DFT results

With r2SCAN, we obtain for an O atom (bonded to 3 In; 3.19 Å from the defect) at interstitial H (charge -1; as a hydroxyl; nearest metals Zn at 2.5 Å, In at 2.8 Å, In at 3.0 Å, In at 3.1 Å and Zn at 3.2 Å) in amorphous indium gallium zinc oxide with an atomic ratio of In:Ga:Zn = 2:1:2 (remark: not checked against measurements; a learned potential made the glass; metals trap two of the electrons, and in HSE06 such forms are almost never as stable as charge +1; without the cell's charged background, about 0.2 eV higher per unit of positive charge; with the core hole its sign may differ) an initial-state O 1s binding-energy shift (relative to its element's mean in the defect-free film) of -0.57 eV and an initial-state O 1s binding-energy shift (relative to the same atom without the defect) of 0.01 eV.
Calculations on an O atom (bonded to 1 In and 3 Zn; 3.87 Å from the defect) at interstitial H (charge +1; as a hydroxyl; nearest metals In at 2.5 Å, Zn at 2.5 Å, Zn at 2.6 Å, Zn at 2.8 Å and Zn at 2.8 Å) in indium zinc oxide (amorphous, 1 In per 5 Zn) with r2SCAN (remark: not checked against measurements; a learned potential made the glass; includes a lasting rearrangement of the glass; without the cell's charged background, about 0.2 eV higher per unit of positive charge; with the core hole its sign may differ) yield an initial-state O 1s binding-energy shift (relative to its element's mean in the defect-free film) of 0.09 eV and an initial-state O 1s binding-energy shift (relative to the same atom without the defect) of 0.07 eV.
Calculations on an O atom (bonded to 4 In; 2.91 Å from the defect) at interstitial H (charge +1; as a hydroxyl; nearest metals Ga at 2.3 Å, In at 2.4 Å, Ga at 2.6 Å, In at 3.0 Å and In at 3.4 Å) in indium gallium oxide (amorphous, 2 In per 1 Ga) with r2SCAN (remark: not checked against measurements; a learned potential made the glass; without the cell's charged background, about 0.2 eV higher per unit of positive charge; with the core hole its sign may differ) yield an initial-state O 1s binding-energy shift (relative to its element's mean in the defect-free film) of -0.18 eV and an initial-state O 1s binding-energy shift (relative to the same atom without the defect) of 0.27 eV.
Calculations on an O atom (bonded to 4 In; 3.32 Å from the defect) at interstitial H (charge -1; as a hydroxyl; nearest metals In at 2.7 Å, In at 2.8 Å, In at 2.8 Å, In at 3.0 Å and In at 3.0 Å) in amorphous In-Ga-Zn oxide (In:Ga:Zn = 10:1:1) with r2SCAN (remark: not checked against measurements; a learned potential made the glass; metals trap two of the electrons, and in HSE06 such forms are almost never as stable as charge +1; includes a lasting rearrangement of the glass; without the cell's charged background, about 0.2 eV higher per unit of positive charge; with the core hole its sign may differ) yield an initial-state O 1s binding-energy shift (relative to its element's mean in the defect-free film) of -0.08 eV and an initial-state O 1s binding-energy shift (relative to the same atom without the defect) of -0.38 eV.
With r2SCAN, we obtain for an O atom (bonded to 1 Ga and 2 Zn; 3.56 Å from the defect) at interstitial H (charge -1; as a hydroxyl; nearest metals Ga at 2.3 Å, Zn at 2.4 Å, Zn at 2.6 Å, Zn at 2.7 Å and Zn at 2.9 Å) in amorphous Ga-Zn oxide (Ga:Zn = 1:1) (remark: not checked against measurements; a learned potential made the glass; metals trap two of the electrons; without the cell's charged background, about 0.2 eV higher per unit of positive charge; with the core hole its sign may differ) an initial-state O 1s binding-energy shift (relative to its element's mean in the defect-free film) of -0.38 eV and an initial-state O 1s binding-energy shift (relative to the same atom without the defect) of -0.02 eV.
With r2SCAN, we obtain for an O atom (bonded to 2 In and 2 Ga; 3.00 Å from the defect) at an O vacancy (charge +2; the missing O was bonded to 1 In and 2 Ga; nearest metals In at 2.2 Å, Ga at 2.4 Å, Ga at 3.2 Å, In at 3.7 Å and Ga at 3.8 Å) in amorphous indium gallium zinc oxide with an atomic ratio of In:Ga:Zn = 3:2:1 (remark: not checked against measurements; a learned potential made the glass; without the cell's charged background, about 0.2 eV higher per unit of positive charge; with the core hole its sign may differ) an initial-state O 1s binding-energy shift (relative to its element's mean in the defect-free film) of 0.11 eV and an initial-state O 1s binding-energy shift (relative to the same atom without the defect) of 0.26 eV.
With r2SCAN, we obtain for an O atom (bonded to 2 In and 2 Zn; 3.63 Å from the defect) at an O vacancy (charge 0; the missing O was bonded to 1 In and 3 Zn; nearest metals In at 1.5 Å, Zn at 1.9 Å, Zn at 2.2 Å, Zn at 2.9 Å and Zn at 3.3 Å) in indium zinc oxide (amorphous, 1 In per 1 Zn) (remark: not checked against measurements; a learned potential made the glass; with the core hole its sign may differ) an initial-state O 1s binding-energy shift (relative to its element's mean in the defect-free film) of -0.27 eV and an initial-state O 1s binding-energy shift (relative to the same atom without the defect) of -0.05 eV.
With r2SCAN, we obtain for an O atom (bonded to 3 Ga; 3.15 Å from the defect) at an O vacancy holding one H (charge +1; as H on metal; the missing O was bonded to 3 Ga; nearest metals Ga at 1.9 Å, Ga at 2.2 Å, Ga at 2.6 Å, Ga at 2.7 Å and Ga at 2.9 Å) in amorphous Ga2O3 (remark: not checked against measurements; a learned potential made the glass; without the cell's charged background, about 0.2 eV higher per unit of positive charge; with the core hole its sign may differ) an initial-state O 1s binding-energy shift (relative to its element's mean in the defect-free film) of -0.21 eV and an initial-state O 1s binding-energy shift (relative to the same atom without the defect) of -0.05 eV.
Calculations on an O atom (bonded to 3 Ga; 3.12 Å from the defect) at an O vacancy (charge 0; the missing O was bonded to 3 Ga; nearest metals Ga at 1.5 Å, Ga at 1.6 Å, Ga at 2.3 Å, In at 3.5 Å and Ga at 3.7 Å) in indium gallium oxide (amorphous, 1 In per 5 Ga) with r2SCAN (remark: not checked against measurements; a learned potential made the glass; with the core hole its sign may differ) yield an initial-state O 1s binding-energy shift (relative to its element's mean in the defect-free film) of 0.19 eV and an initial-state O 1s binding-energy shift (relative to the same atom without the defect) of -0.44 eV.
Calculations on an O atom (bonded to 1 In and 2 Ga; 3.50 Å from the defect) at interstitial H (charge +1; as a hydroxyl; nearest metals Ga at 2.4 Å, In at 2.6 Å, In at 2.7 Å, In at 2.9 Å and Ga at 3.1 Å) in indium gallium oxide (amorphous, 1 In per 2 Ga) with r2SCAN (remark: not checked against measurements; a learned potential made the glass; without the cell's charged background, about 0.2 eV higher per unit of positive charge; with the core hole its sign may differ) yield an initial-state O 1s binding-energy shift (relative to its element's mean in the defect-free film) of 0.07 eV and an initial-state O 1s binding-energy shift (relative to the same atom without the defect) of 0.10 eV.
With r2SCAN, we obtain for an O atom (bonded to 2 In and 1 Ga; 2.78 Å from the defect) at an O vacancy (charge 0; the missing O was bonded to 3 In and 1 Ga; nearest metals Ga at 1.6 Å, In at 2.1 Å, In at 2.3 Å, In at 2.6 Å and In at 3.2 Å) in indium gallium oxide (amorphous, 1 In per 1 Ga) (remark: not checked against measurements; a learned potential made the glass; with the core hole its sign may differ) an initial-state O 1s binding-energy shift (relative to its element's mean in the defect-free film) of -0.22 eV and an initial-state O 1s binding-energy shift (relative to the same atom without the defect) of 0.12 eV.
Calculations on an O atom (bonded to 2 In and 2 Zn; 3.38 Å from the defect) at an O vacancy with one H 2.5 Å away (charge -1; as H on metal; the missing O was bonded to 1 In and 3 Zn; the metals nearest to the vacant site are In at 1.6 Å, Zn at 1.8 Å, Zn at 1.8 Å, Zn at 2.1 Å and In at 3.4 Å) in indium zinc oxide (amorphous, 1 In per 2 Zn) with r2SCAN (remark: not checked against measurements; a learned potential made the glass; it may ionize in a larger cell; metals trap two of the electrons, and in HSE06 such forms are almost never as stable as charge +1; without the cell's charged background, about 0.2 eV higher per unit of positive charge; with the core hole its sign may differ) yield an initial-state O 1s binding-energy shift (relative to its element's mean in the defect-free film) of 0.28 eV and an initial-state O 1s binding-energy shift (relative to the same atom without the defect) of -0.10 eV.